Compound  Space group  System  Functional  Remark  Result
FrCsAt2  P4/mmm  -  r2SCAN  -  cell volume per atom 53.9 A^3/atom
Zn5Se3STe  Cm  -1% biaxial strain in the (001) plane  PBEsol  doubtful  low-frequency dielectric constant 10.4
Te2PtS6  C2/m  -  r2SCAN+D3(BJ)  -  cell volume per atom 23.8 A^3/atom
SnHfSiGeO7  P1  -  HSE03  -  lowest ω_opt(Γ) (< 0 if imaginary) 60.07 cm^-1